Crystal	Space group	Functional	Result
K3PaGe2Te6	No. 12	r2SCAN+rVV10	hole mass (along a) 0.76 m_e; hole mass (along b) 0.76 m_e
KAsF6	No. 148	r²SCAN	hole mass (in the ab plane) 10 m_e; hole mass (along c) 19 m_e
CH4NaO7P2Sm	No. 14	r2SCAN+rVV10	hole mass (along b) 5.0 m_e; hole mass (at 3° from a) 12 m_e; hole mass (at 3° from the normal to the ab plane) 15 m_e
SrTa2O6	No. 162	r²SCAN	hole mass (in the ab plane) 3.6 m_e; hole mass (along c) 2.1 m_e
CsRb2BP2	No. 15	r2SCAN+rVV10	hole mass (at 14° from [10−1]) 1.4 m_e; hole mass (at 15° from [101]) 2.1 m_e; hole mass (along b) 4.5 m_e
Li2Mn3RhO8	C2/m	r2SCAN+U	hole mass (at 19° from the normal to the ab plane) 1.5 m_e; hole mass (at 19° from a) 2.6 m_e; hole mass (along b) 6.4 m_e
Ba2TeS	No. 59	r2SCAN+rVV10	hole mass (along a) 0.46 m_e; hole mass (along b) 0.80 m_e; hole mass (along c) 1.1 m_e
RbScVCl6	P-31c	r2SCAN+U+rVV10	hole mass (in the ab plane) 44 m_e
Ga3V8Mo4S24	No. 1	r²SCAN	hole mass (at 9° from a) 18 m_e; hole mass (at 8° from [1−11]) 38 m_e
C10H10CuN2O6P2	No. 2	r2SCAN+rVV10	hole mass (at 9° from a) 11 m_e; hole mass (at 10° from [01−1]) 14 m_e
AgAl(SeO4)2	No. 147	r²SCAN	hole mass (in the ab plane) 5.1 m_e; hole mass (along c) 21 m_e
La2MgTiO6	R-3	r²SCAN	hole mass (in the ab plane) 3.1 m_e; hole mass (along c) 0.79 m_e
Na2CuAuF8	No. 2	r²SCAN	hole mass (along c) 1.2 m_e
LaGdZr2O7	No. 74	r²SCAN	hole mass (along b) 1.9 m_e; hole mass (along c) 2.1 m_e; hole mass (along a) 2.1 m_e
W2MoSe4S2	P3m1	r2SCAN+rVV10	hole mass (in the ab plane) 0.83 m_e; hole mass (along c) 1.1 m_e
Y2Si9B36C	No. 8	r²SCAN	hole mass (at 7° from a) 0.69 m_e; hole mass (along b) 0.92 m_e; hole mass (at 7° from the normal to the ab plane) 1.0 m_e